1. Ga2AlN2As (Imm2), (100) surface, 6.8 Å film: vdW-DF-cx D(E) averaged from about 0.2 eV below to about 0.2 eV above EF 0.074 states/eV per atom